Computed values

With PBE, we obtain for Bi<sub>3</sub>V<sub>3</sub>N<sub>8</sub> (Pm, no. 6) (-1.2% uniaxial strain along [100]) an orientationally averaged effective hole mass (harmonic average) of 0.769 m₀, a strain energy of 0.475 meV per atom and a uniaxial stress σ (positive in tension) of -0.557 GPa.